First-principles data

| Formula | Space group | System | Theory | Theoretical max. energy gap near EF [eV] | Theoretical HOMO-LUMO energy gap ΔEHL [eV] |
|---|---|---|---|---|---|
| Zn₂HgMgTe₄ | #156 | neutral antisite Zn on the Hg sublattice, 32 atoms per supercell | TASK | 1.671 | 1.671 |